{"compound": "hydroxylated (-111) surface of monoclinic HfO2 with 2.3 terminal and 2.3 bridging OH groups per nm²", "system": "Hf atom (in C2H6HfO2; bonded to 2 O, and to 3 O of the surface) of the adsorbed product of the step O-H* + O-Hf(OMe)3* → (O)2Hf(OMe)2* + MeOH (earlier: Hf(OMe)4 monomer binds at O-H and loses OMe as MeOH), surface coverage 0.76 nm⁻²", "method": "PBEsol ΔSCF on r2SCAN+rVV10 geometries", "remark": "its lab check passed, but had no case like this; its calibration, in a metal, may not carry over; the product may have lower forms; less sure for a transition metal in a compound", "Hf 4f7/2 binding energy (referenced to the vacuum level of the adsorbate-free surface, calibrated to one measured line) [eV]": 20.75}